Computed values

DFT (PBEsol) predicts that monoclinic K2Ti4O9 in C2/m, No. 12 (+2.4% [010] uniaxial strain, lateral dimensions fixed) (remark: doubtful) has an electron effective mass of 2.76 m_e.
DFT (r2SCAN) predicts that La3Ga5SnO14 in P321 (-3% biaxial strain in the (0001) plane) has an electron effective mass of 0.42 m_e.
DFT (PBEsol) predicts that tetragonal ordered W0.75Mo0.25O3 in I4mm, No. 107 (-1% biaxial strain parallel to (110)) (remark: doubtful) has an electron effective mass of 0.23 m_e.
SCAN gives a two-dimensional structure of Hg6TeS3Se2 (under an in-plane biaxial strain of +2.4%) an electron effective mass of 0.22 m_e.
DFT (PBEsol) gives monoclinic BaSn2O5 in C2/m, No. 12 an electron effective mass of 0.27 m_e.
DFT (r2SCAN) predicts that rhombohedral SrSnZr2O6 in R3, No. 146 (under 16 GPa) has an electron effective mass of 0.72 m_e.
DFT (r2SCAN) gives rhombohedral ordered Cd0.2Hg0.4Zn0.4Te in R3m, No. 160 an electron effective mass of 0.04 m_e.
r²SCAN+D3(BJ) predicts that trigonal Hf2Sn3S6Se4 in P3m1, No. 156 (under 1 GPa) has an electron effective mass of 0.53 m_e.